DFT results

Ba3ScSb2O9 (P-3m1, #164) | DFT (r2SCAN) | perceptual lightness L* 40 | colour parameter a* 4 | b* -3 | C* 5